First-principles data

Formula, Symmetry, Method, Remark, Formation energy [eV per atom], lab value
cubic Cu2O, Pn-3m, revPBE, doubtful: it includes the strain energy of another functional's geometry, -0.26, "formation enthalpy -40.3 kcal/mol (cuprite, 298 K)"
NaLiY2S4, C2/m, PBEsol, -, -1.91, -
tolbachite (CuCl2), C2/m, SevenNet-0+D3(BJ) (machine-learned potential), -, -0.59, formation enthalpy -220.1 kJ/mol (298 K)
monoclinic PtCoMo2Si8, P2/m, r²SCAN, doubtful: it includes the strain energy of another functional's geometry, -0.16, -
trigonal ScAlO3, P3m1, vdW-DF, doubtful: it includes the strain energy of another functional's geometry, -3.34, -
trigonal ordered NbMoS2.5Se1.5, P3m1, rev-vdW-DF2, -, -0.96, -
rhombohedral Al2In3NAs4, R3m, PET-OMAD-S (machine-learned potential), -, -0.13, -
monoclinic SnNa4O3, Cc, PBE, doubtful: it includes the strain energy of another functional's geometry, -1.39, -
monoclinic ordered W0.25Mo0.75S2, Pm, MACE-MPA-0 (machine-learned potential), doubtful: it includes the strain energy of another functional's geometry, -0.66, -
monoclinic Au2As3, C2/m, PET-OMat-S (machine-learned potential), -, -0.03, -
rhombohedral Ag3Au, R-3m, PBE, -, -0.02, -
VMnB2, Amm2, PBEsol, -, -0.69, -
monoclinic AlCu3, P21/m, PBE+D3, doubtful: it includes the strain energy of another functional's geometry, -0.13, AlCu3 (phase not stated): formation enthalpy -16.8 kcal/mol (298 K)
trigonal ordered Sn0.5Si0.5C, P3m1, PW91, doubtful: it includes the strain energy of another functional's geometry, 0.46, -
orthorhombic NiCoFe, Imm2, PBE, doubtful: it includes the strain energy of another functional's geometry, 0.01, -
VSnSe4, P2/m, vdW-DF-cx, doubtful: it includes the strain energy of another functional's geometry, -0.49, -